Computed values

Compound & Space group & Case & Theory & Remark & Result \\
\hline
Li2EuGeS4 & I-42m, No. 121 & Pb-on-Li substitution (Pb_{Li}), 1 in 8 & PBEsol & - & net spin moment of the cell 27.05 μB; largest spin moment on one atom 6.801 μB \\
Cs2PdF4 & P4/mmm & Ba substituting for Cs, 1 in 8 & r2SCAN & - & net spin moment of the cell 0.998 μB; largest spin moment on one atom 0.204 μB \\
Ca2MgAg4Al3 & P-4m2 & Ti substituting for Ca, 25% Ti & r2SCAN & doubtful: the run may have ended in a false, metastable or unconverged electronic or spin state & net spin moment of the cell 0.098 μB; largest spin moment on one atom 0.104 μB \\
titanium dioxide-II & - & Ag-on-Ti substitution (Ag_{Ti}), 25% Ag & PBEsol+SOC & doubtful: the moment doesn't fit the electron count, so bands are partly filled on this k-mesh & net spin moment of the cell 0.759 μB; largest spin moment on one atom 0.226 μB; largest orbital moment on one atom, in size 0.017 μB \\
Sr3CoC3N3 & P63/m, No. 176 & Fe-on-Co substitution (Fe_{Co}), 1 in 4 & TM & - & net spin moment of the cell 0.943 μB; largest spin moment on one atom 0.113 μB \\
weberite (Na2MgAlF7) & - & neutral Na-site vacancy (V_{Na}) (4-fold site), 44-atom cell & PBE0 & - & net spin moment of the cell 1 μB \\
Sr2AlNbO6 & Fm-3m & Sc substituting for Nb, 1 in 4 & TM & doubtful: the moment doesn't fit the electron count, so bands are partly filled on this k-mesh & net spin moment of the cell 1.332 μB; largest spin moment on one atom 0.105 μB \\
MgCdZn6S8 & P-42m, No. 111 & Bi-on-Zn substitution (Bi_{Zn}) (site 1 of 3), 1 in 12 & r2SCAN & - & net spin moment of the cell 1 μB; largest spin moment on one atom 0.289 μB \\
PbCd3Se4 & Pm & As substituting for Se (site 1 of 4), 6.25% As & N12 & doubtful: the moment doesn't fit the electron count, so bands are partly filled on this k-mesh & net spin moment of the cell 0.558 μB; largest spin moment on one atom 0.059 μB \\
Li2HfTeO6 & R3 & P substituting for O (4-fold site), 1 in 24 & PBEsol & - & net spin moment of the cell 1 μB; largest spin moment on one atom 0.412 μB \\
gamma-GaSe & R3m & Ru substituting for Se (site 2 of 2), 1 in 14 & B1WC & - & net spin moment of the cell 2 μB; largest spin moment on one atom 1.752 μB \\
ullmannite-type IrSbSe & - & Fe-on-Ir substitution (Fe_{Ir}), 1 in 8 & LDA & - & net spin moment of the cell 1 μB; largest spin moment on one atom 1.111 μB \\
MgZn2S3 & P31m, No. 157 & As-on-S substitution (As_{S}) (next to 4 Zn), 1 in 18 & LDA & doubtful: the moment doesn't fit the electron count, so bands are partly filled on this k-mesh & net spin moment of the cell 0.592 μB; largest spin moment on one atom 0.239 μB \\
BiCrS3 & P-1, No. 2 & Pb-on-Bi substitution (Pb_{Bi}), 1 in 6 & LDA & doubtful: the moment doesn't fit the electron count, so bands are partly filled on this k-mesh & net spin moment of the cell 17.17 μB; largest spin moment on one atom 2.886 μB \\
GaAlP2 & P3m1 & Pb substituting for Al (site 3 of 4), 1 in 16 & r²SCAN+rVV10 & doubtful: the moment doesn't fit the electron count, so bands are partly filled on this k-mesh & net spin moment of the cell 0.555 μB; largest spin moment on one atom 0.069 μB \\
Ga2Al2P3As & Cmm2, No. 35 & neutral Al-on-As antisite (Al_{As}), 32-atom cell & MS-PBEl & - & net spin moment of the cell 2 μB; largest spin moment on one atom 0.162 μB \\
ordered Zr0.25Ti0.75O2 & P-4m2, No. 115 & neutral native Ti interstitial (Ti_{i}), 48-atom cell & vdW-DF-cx & doubtful: the moment doesn't fit the electron count, so bands are partly filled on this k-mesh & net spin moment of the cell 1.168 μB; largest spin moment on one atom 0.189 μB \\
calcium nickel nitride & P42/mmc, No. 131 & Cu-on-Ni substitution (Cu_{Ni}), 1 in 8 & r²SCAN+rVV10 & doubtful & net spin moment of the cell 3.263 μB \\
MgZn7SSe7 & Cm, No. 8 & Cu-on-Zn substitution (Cu_{Zn}) (site 5 of 5), 14.3% Cu & r²SCAN+rVV10 & doubtful & net spin moment of the cell 0.497 μB; largest spin moment on one atom 0.182 μB \\
Ruddlesden–Popper Sr3Ti2O7 & - & Re-on-Sr substitution (Re_{Sr}) (9-fold site), 1 in 12 & r2SCAN & - & net spin moment of the cell 1 μB \\
GaAl6As6Sb & Cm, No. 8 & neutral Al-on-As antisite (Al_{As}) (site 2 of 6), 42-atom cell & r²SCAN+D3(BJ) & - & net spin moment of the cell 2 μB; largest spin moment on one atom 0.335 μB \\
Ga3Al4P6As & R3m & Pb substituting for Ga (next to 4 P), 1 in 9 & r2SCAN & doubtful & net spin moment of the cell 0.250 μB; largest spin moment on one atom 0.032 μB \\
Cd4HgSeTe4 & Cm, No. 8 & vanadium-on-Cd substitution (site 4 of 4), 1 in 12 & PBEsol & doubtful: the moment doesn't fit the electron count, so bands are partly filled on this k-mesh & net spin moment of the cell 2.778 μB; largest spin moment on one atom 2.377 μB \\
Ba2WO5 & Pnma, No. 62 & Ce-on-Ba substitution (Ce_{Ba}) (site 1 of 2), 1 in 8 & PBEsol & doubtful & net spin moment of the cell 1 μB; largest spin moment on one atom 0.880 μB \\